Simulation summary

| Crystal | Symmetry | Case | Method | Remark | Result |
|---|---|---|---|---|---|
| Al(111)-supported In5 cluster | - | most stable configuration found, no reaction with the surface | r²SCAN+rVV10 | this method missed its lab check | Eb = [n E_adatom/slab − E_cluster/slab − (n − 1) E_slab]/n 0.23 eV; mean adsorption energy per atom relative to free atoms (positive = exothermic) 2.64 eV; E_3 + E_2 − EN (adsorbed clusters, N the total number of atoms) 0.45 eV |
| Cp adsorbed on Si-terminated CoSi2(111) precovered with 2.0 Co(Cp) per nm² | - | 1.49 nm² of surface per periodic cell | RPBE//rev-vdW-DF2 | the same calculation in rev-vdW-DF2 missed its lab check on clean surfaces; the clean surface's cell may differ in width | change in adsorption energy relative to the clean surface (positive = weaker binding) 0.46 eV |
| O2 interstitial in amorphous Ga-Zn oxide with a cation ratio of Ga:Zn = 1:5 | - | void-adjacent site, q = 0 geometry: triplet O2, no metal bond on one O, d(O–Zn) = 2.46 Å for the other, EF = E_CBM, referenced to gas-phase O2 | HSE | a learned potential made the glass; not checked against measurements, and a related check on crystals missed; without dispersion; one site in one model; includes a lasting rearrangement of the glass | formation energy of the defect in the -1 charge state -0.26 eV; formation energy of the defect in the -2 charge state -0.69 eV |
| In substituting for Al near the a-Al2O3/a-InGaZnO4 interface | - | a-InGaZnO4 side, 0.2 Å from interface 1, site with 5 O nearest neighbors | HISS | one site in one model; the same calculation in HSE06 missed its lab check | U_eff = E(q+1) + E(q−1) − 2E(q) at q = +1 -1.06 eV |
| the aqueous cleavage of the Si-O bond of Si(OH)F2-OSiH3 (a cluster model of SiO2) by OH⁻ | - | 3 further explicit waters, etchant at 1 mol/L, associative path | ωB97M-V/SMD//B3LYP-D4 | this method missed its lab check | free energy of the pre-reaction complex with respect to the isolated reactants at 25 °C -37.7 kJ mol⁻¹; free energy of TS1 with respect to the isolated reactants at 25 °C (Si–O formation with 2 H transfers) 17.6 kJ mol⁻¹; ΔG(INT) vs. separated reactants (adduct, 25 °C) -58.3 kJ mol⁻¹; Gibbs free energy change ΔG on going from the separated reactants to the second TS (Si–O scission) at 25 °C 3.8 kJ mol⁻¹; G_rel of the product complex (25 °C, reference: infinitely separated reactants) -49.1 kJ mol⁻¹ |
| bare m-WO3(001) surface | - | ordered monolayer of the phosphonic acid C11H25O3P (R-PO(OH)2 → RPO3H* + H*, R = undecyl, H* on a surface anion), packing density 3.69 molecules/nm², 2 per supercell | BEEF-vdW on rev-vdW-DF2 geometries | this kind of calculation missed its lab check; such changes were mostly too negative; protons moved, so the layer isn't quite the equation's product | vacuum level shift ΔE_vac on coating, excluding band bending -1.76 eV |
| Langmuir–Hinshelwood step Al(CH3)3* + MoOCl3* → Al(CH3)3Cl* + MoOCl2* on Mo(110) | - | - | harmonic transition-state theory on rev-vdW-DF2 | this method missed its lab check on barriers; only an estimate, as no saddle converged | common logarithm of the rate constant of the forward reaction in s⁻¹ per site, at 200 °C and unit coverages 2.5; common logarithm of the rate constant of the forward reaction in s⁻¹ per site, at 300 °C and unit coverages 4.5; common logarithm of the rate constant of the forward reaction in s⁻¹ per site, at 400 °C and unit coverages 5.9 |
| 4H-silicon carbide | - | calcium replacing silicon (Ca_Si), k configuration on the Si sublattice, M(q = 0) = 2 μ_B, M(q = -1) = 1 μ_B | r²SCAN | the spin is unsure | generalised configuration coordinate offset ΔQ between the 0 and -1 charge states 1.01 amu^½ Å; maximum displacement of any atom between the q = 0 and q = -1 geometries 0.10 angstrom |
| gas-phase ion-pair formation e⁻ + Si(NMe2)(OEt) → Si(OEt)⁺ + NMe2⁻ + e⁻ | - | - | PBE0-D3(BJ)//ωB97X-D3(BJ) | not checked against measurements | thermochemical reaction threshold ΔE(0 K) 9.63 eV |
| surface reaction TiNI2* + H* ⟶ TiNI* + HI* on the N/Ti-terminated TiN(100) slab | - | - | optB88-vdW//rev-vdW-DF2 | the same calculation in rev-vdW-DF2 missed its lab check; only an estimate, as no saddle converged; the top lies below the separated reactants or products | Ea relative to separately adsorbed reactants 2.28 eV |
| gaseous CuBr2⁺ | - | triplet, cation of: copper dibromide | ωB97X-D3(BJ) | a ground state's spin is unsure | center-to-ligand Cu-Br separation 2.263 angstrom; ∠Br–Cu–Br 179 deg |
| gas-phase reaction CH3CH(CH3)NC(CH3)NC(CH3)CH3 → CH3C(CH3)NC(CH3)NH + CH3CHCH2 | - | - | r²SCAN+rVV10//PBE0-D3(BJ) | the same calculation in ωB97M-V missed its lab check on main-group barriers | ΔH‡(298 K), single step 244.8 kJ mol⁻¹ |
| α-cristobalite SiO2(101) with 4.9 single silanols per nm² | - | etch step (*O)3SiF + PF3(g) → (*O)2SiF2 + *OPF2 (PF3 breaking the Si-O back bond), 1.63 nm² cell | HSE06-D3(BJ)//r²SCAN+rVV10 with a CCSD(T) cluster correction | r2SCAN+rVV10 missed its lab check on barriers | reaction barrier measured from the adsorbed initial state 2.34 eV; transition state energy ETS referenced to the free reactants 2.05 eV; reverse activation energy 1.52 eV; ΔE‡_overall (maximum of Ej − Ei with state j after state i) 2.34 eV |
| RhCp(CO)2 adsorbed on Rh(111) precovered with 1.9 (Cp) per nm² | - | 1.57 nm² of surface per periodic cell | rev-vdW-DF2 | - | Bader net charge Q_ads -0.35 e; Δφ on adsorption 0.03 eV; maximum harmonic vibrational wavenumber of the adsorbate 3159 cm^-1 |
| dissociative (e,2e) ionization of gas-phase Co(CO)2(NO) to NO⁺ and neutral Co(CO)2 | - | - | PBE0-D3(BJ)//ωB97X-D3(BJ) | not checked against measurements; the double hybrid and the other functionals disagree | thermochemical reaction threshold ΔE(0 K) 11.37 eV |
| HF2⁻-mediated Si–Ge bond scission in the SiGe model cluster SiH(GeH3)2-GeH3 in water | - | 1 M etchant, 3 more waters treated explicitly, associative channel | ωB97M-V/SMD//B3LYP-D4 | this method missed its lab check; no saddle was found, so a constrained structure stands in for it | electronic energy of the second saddle point (Si-Ge breaking) relative to the separated-reactant asymptote 37.8 kJ mol⁻¹ |
| amorphous InGaZnO4 | - | O atom (bonded to 2 In, 1 Ga and 1 Zn; 2.82 Å from the defect) at an O vacancy holding two H (charge 0; as two H on metals; the missing O was bonded to 2 In and 1 Zn; nearest metals In at 2.0 Å, In at 2.4 Å, Zn at 3.2 Å, Ga at 3.3 Å and Ga at 3.6 Å) | LAK on r²SCAN geometries | such values missed their lab check; a learned potential made the glass | NQCC C_Q for ¹⁷O 1.82 MHz |
| amorphous multicomponent oxide with In, Ga and Zn cations in a mole ratio of 3:1:2 | - | In atom (bonded to 4 O and 1 H; to 4 O without the defect; 1.98 Å from the defect) at interstitial H (charge -1; as H on metal; nearest metals Zn at 1.7 Å, In at 2.0 Å, Ga at 2.9 Å, Zn at 2.9 Å and Zn at 3.2 Å) | LAK on r²SCAN geometries | such values missed their lab check, which had only other elements; a learned potential made the glass; usually not the lowest form at this charge | QCC C_Q for In-115 -201 MHz |
| thermal ALD of ruthenium on Ru(0001) with RuOF4 as the precursor, followed by NH3 and then H2 | - | doses: 10 Pa for 2 s then 100 Pa for 10 s then 100 Pa for 10 s, with 5 s purges | a mean-field microkinetic model on optB88-vdW//rev-vdW-DF2 (worse than guessing on published processes) | this model missed its lab check; depends on steps whose barriers are unknown; no growth of Ru, with solid RuO2 favoured; that may be false, as this functional puts deposition too far uphill; not yet steady | net growth per cycle (GPC) of Ru at 100 °C 0.034 atoms/nm² |
| Ga single atom + V_S(top) + V_S(bottom), nearest pair, in free-standing 1T-PtS2 monolayer | - | at its most stable site | r²SCAN+rVV10 | - | distance from the sheet's mid-plane 1.13 angstrom; Bader effective charge of Ga, positive for electron loss 0.83 e; local magnetic moment on the Ga atom from Hirshfeld partitioning 0.09 Bohr magnetons; N↑ − N↓ 1 Bohr magnetons; shortest Ga–Pt distance d_min 2.35 angstrom |
| tetragonal Sn13Ni4Ca7 | P4/m | r2SCAN-optimized geometry | LAK + Boltzmann transport with a constant relaxation time | the same calculation in r2SCAN missed its lab check on Hall coefficients for a constant mean free path; so anisotropic that a polycrystal's value can lie far from the mean | ordinary Hall coefficient R0 at 295 K in a weak field parallel to a (negative for electron-like carriers) 5.14 ×10⁻¹⁰ m³/C; 295 K low-field ordinary Hall coefficient (B along c, electrons negative, holes positive) 20.9 ×10⁻¹⁰ m³/C; orientationally averaged weak-field ordinary Hall coefficient at 295 K 10.4 ×10⁻¹⁰ m³/C |
| anatase-phase TiO2 with 1 Ti replaced by Be and 2 O replaced by F in a cell of 16 formula units | - | most stable configuration found, fully relaxed cell | r²SCAN+rVV10 | this method missed its lab check; the rutile cell is partly reconstructed; the rutile cell can't hold a distortion that may lower it; these methods wrongly put other TiO2 phases below rutile | E − E_rutile 22.8 meV per formula unit |
| orthorhombic lead zirconate | - | tin replacing lead (Sn_Pb), 4g Wyckoff position, first coordination shell of 4 oxygen atoms at an average distance of 2.50 Å | HSE | - | highest stable charge state 2 e |
| H at an interstitial site in amorphous In-Ga oxide (In:Ga = 1:1 at. ratio) | - | simulation cell of 180 atoms, sample ID 1 | HISS | a learned potential made the glass; the activation energy is too high, to judge by measurements; the highest saddle's energy is only estimated | long-range Em from the lowest-energy site in the +1 charge state 1.71 eV |
| polar orthorhombic (Pca21) Hf0.5Zr0.5O2 with Al on 6.25% of the cation sites and compensating vacancies on 1.56% of the O sites | - | stress-free, one quasi-random Hf15Zr15Al2O63 cell, lowest unconstrained path found for polarization reversal in 32 formula units | HSE06 on r²SCAN+rVV10 geometries | - | calculated electronic band gap (at the transition state) 5.17 eV |
| cyclo[CH2CH2CH2CH2CH2CH2]* → cyclo[CH2CH2CH2CH2CH2CH]* + H* on the Si-terminated (110) surface of Mo3Si | - | - | harmonic transition-state theory on RPBE//rev-vdW-DF2 | the barrier may be too low, as DFT didn't follow the whole path | 300 °C reverse rate constant per site at unit coverages, log10(k/s⁻¹) 4.8; log10 of the reactive uptake coefficient per gas-surface collision at T = 300 °C -19.0 |
| ZnO (P63mc) with Mg on 6.25% of the Zn sites (2.6×10²¹ cm⁻³) | - | periodic array of neutral dopants, at the undoped r2SCAN lattice, no spin-orbit coupling | r²SCAN | not checked against measurements | number of free charge carriers in the host bands per impurity atom 0.00 |
| amorphous multicomponent oxide with In, Ga and Zn cations in a mole ratio of 1:3:2 | - | H atom (neighbours Ga at 1.69 Å (which has 3 O), In at 1.98 Å (4 O); nearest O at 2.69 and 2.77 Å) at an O vacancy holding one H (charge +1; as H on metal; the missing O was bonded to 2 In, 1 Ga and 1 Zn; nearest metals Ga at 1.7 Å, In at 2.1 Å, In at 2.6 Å, Zn at 2.6 Å and Ga at 3.7 Å) | r²SCAN | such values missed their lab check, which had only other elements; a learned potential made the glass | ²H quadrupolar coupling constant (C_Q) 0.061 MHz; quadrupolar asymmetry parameter ηQ 0.34 |
| pair of neutral Ar and K atoms in vacuum | - | lowest-energy electronic solution found, classical scattering integral over the repulsive part of the pair potential, energy as ECM | scalar-relativistic MP2 | not checked against measurements | σm at 100 eV 3.82 Å²; σm at 300 eV 2.08 Å²; σm at 1000 eV 0.918 Å²; σm at 3000 eV 0.395 Å² |
| Cl⁺ fragment ion production via e⁻ + NbCl3 → NbCl2 + Cl⁺ + 2e⁻ in the gas phase | - | - | B2GP-PLYP-D3(BJ)//ωB97X-D3(BJ) | not checked against measurements | thermochemical reaction threshold ΔE(0 K) 17.20 eV |
| aqueous cleavage of the Si-N bond of Si(NH2)2-NH in the ring Si(NH2)2NH(SiH2NH)2 (a cluster model of silicon nitride) by F⁻ | - | 1 M etchant, 3 more waters treated explicitly, associative channel | ωB97M-V/SMD//B3LYP-D4 | this method missed its lab check | G_rel of the product complex (25 °C, reference: infinitely separated reactants) 0.5 kJ mol⁻¹ |
| diamond cubic Si | Fd-3m | interstitial Cr, charge +1, 5 unpaired electrons, no free-carrier scattering, 1e20 defects/cm³ | r²SCAN + T-matrix and Boltzmann transport | this method missed its lab check on dopants that give free carriers; leaves out scattering by the defect's spin or reorientation | average inverse relaxation time for phonon-defect scattering at 1 THz 0.11 ns⁻¹; average inverse relaxation time for phonon-defect scattering at 1.5 THz 0.73 ns⁻¹; average inverse relaxation time for phonon-defect scattering at 2 THz 3.5 ns⁻¹; average inverse relaxation time for phonon-defect scattering at 3 THz 100 ns⁻¹; average inverse relaxation time for phonon-defect scattering at 4 THz 110 ns⁻¹; average inverse relaxation time for phonon-defect scattering at 6 THz 130 ns⁻¹ |